Cs4MnCl6 (R-3c)
functional: r2SCAN+U+rVV10
cell volume per atom: 35 Å3/atom

ZnPdNa (No. 129)
functional: r2SCAN
cell volume per atom: 22 Å3/atom